Crystal	Symmetry	System	Method	Remark	Result
bixbyite Y<sub>2</sub>O<sub>3</sub>	-	diffusion of interstitial iron, path: the lowest for long-range travel, charge 0	HSE	not checked against measurements	migration barrier E<sub>m</sub> 0.94 eV
periclase (MgO)	-	diffusion of interstitial aluminum, path: the lowest for long-range travel, charge +1	r²SCAN	not checked against measurements	migration barrier E<sub>m</sub> 1.65 eV; migration volume (positive if pressure raises the barrier) 3.2 Å3; minimum ∂E<sub>m</sub>/∂ε<sub>biax</sub> over orientations, (001) plane, tensile strain positive -208 meV/%; dE_m/dε for in-plane biaxial strain, (001) plane (ε > 0 in tension, max. over orientations) 34 meV/%; smallest signed change in migration barrier per unit tensile strain over all orientations, uniaxial stress along [110] -178 meV/%; (∂E<sub>m</sub>/∂ε)_max over orientations, uniaxial stress along [110], tension positive 45 meV/%
Ru2Al3	I4/mmm	Be migration by the vacancy mechanism, on Al's site, paired with a vacancy of Al	RPBE on r²SCAN geometries	not checked against measurements; activation energies built on it missed their lab check	E<sub>m</sub> in the (001) plane 0.85 eV; upper limit on the migration energy for diffusion in all three dimensions 3.21 eV; energy of the highest solute–vacancy exchange transition state above the lowest-energy solute–vacancy pair 0.85 eV
diffusion of the pair of substitutional Sb and a vacancy on Si sites along the coincidence interface of tetragonal MoSi2(110) with Ti-terminated TiN(111)	-	surface cell ratio 4:9, misorientation 0.1°, ε1 = 0.9% and ε2 = 0.6% in TiN	r²SCAN	this method missed its lab check; an idealized interface	E<sub>m</sub> along [-111] 2.58 eV; E<sub>m</sub> in the plane, perpendicular to [-111] 2.58 eV; lowest-direction migration energy relative to bulk 1.61 eV; migration barrier in the easiest direction minus the bulk's, plus the segregation energy 0.30 eV
Mo<sub>3</sub>Si	Pm-3n, no. 223	diffusion of interstitial rhenium	PBEsol on r²SCAN geometries	not checked against measurements	3D migration barrier 1.59 eV; solution energy at the highest saddle point, relative to bulk Re 8.89 eV; energy of the true interstitial relative to the lowest-energy configuration, in which it occupies a host site 0.46 eV; activation energy for migration as a true interstitial, with no stop on a host atom's site 1.14 eV
diffusion of the Al self-interstitial along the (112)[1-10] symmetric tilt grain boundary in θ-CuAl2	-	-	r²SCAN	not checked against measurements; the defect's lowest form includes an antisite, and might come apart	E<sub>m</sub> along [1-10] 1.10 eV
W2C	P-31m	La migration by the vacancy mechanism, on W's site, paired with a vacancy of W	r²SCAN	not checked against measurements; activation energies built on it missed their lab check	E<sub>m</sub> in the (001) plane 4.47 eV; upper limit on the migration energy for diffusion in all three dimensions 4.68 eV; energy of the highest solute–vacancy exchange transition state above the lowest-energy solute–vacancy pair 4.13 eV
W	Im-3m, no. 229	vacancy-mediated migration of rhodium, on the W sublattice, in a pair with one W vacancy	RPBE on r²SCAN geometries	not checked against measurements	3D migration barrier 1.64 eV; energy of the highest solute–vacancy exchange transition state above the lowest-energy solute–vacancy pair 1.01 eV; solute–vacancy binding enthalpy at 0 K (positive when the pair is bound) 0.59 eV
TaN	P-6m2, no. 187	vacancy-mediated migration of manganese, on the N sublattice, in a pair with one N vacancy	PBEsol on r²SCAN geometries	not checked against measurements; activation energies built on it missed their lab check	E<sub>m</sub> in the (001) plane 3.73 eV; energy of the highest solute–vacancy exchange transition state above the lowest-energy solute–vacancy pair 2.82 eV
diffusion of the interstitial C along the coincidence interface of Al3Sc(111) with N-terminated WC-type TaN(0001)	-	surface cell ratio 1:4, misorientation 0°, ε1 = -1.6% and ε2 = -1.6% in TaN	RPBE	the same calculation in r2SCAN missed its lab check; an idealized interface	E<sub>m</sub> along [10-1] 1.16 eV; E<sub>m</sub> along [-12-1] 1.16 eV; lowest-direction migration energy relative to bulk -0.59 eV; migration barrier in the easiest direction minus the bulk's, plus the segregation energy -0.68 eV
Pd<sub>2</sub>Si	P-62m, no. 189	diffusion of interstitial antimony	r²SCAN	not checked against measurements; a lower, disordered structure isn't counted	E<sub>m</sub> along [001] 3.07 eV; upper limit on the migration energy for diffusion in all three dimensions 3.79 eV; solution energy at the highest saddle point, relative to bulk Sb 4.24 eV
diffusion of the pair of substitutional Cl and a vacancy on Si sites along the (211) twin boundary in C11b WSi2	-	-	r²SCAN	not checked against measurements	E<sub>m</sub> along [1-20] 2.63 eV; E<sub>m</sub> along [21-5] 2.63 eV; lowest-direction migration energy relative to bulk 1.07 eV